SiO2 (amorphous), one Kr atom, diffusion bottleneck of a single cell, in an Si7O7 ring, centered 2.11 Å from the closest atom of the guest-free glass, closest contact d(Kr–O) = 2.77 Å
functional: PBE0-D3(BJ) on r²SCAN+rVV10 geometries
remark: not checked against measurements; a learned potential made the glass
percolation barrier for permeation through the glass, measured from the free gas: 1.52 eV
E_a for diffusion (highest transition state on the easiest route through the glass vs. the most stable site): 1.74 eV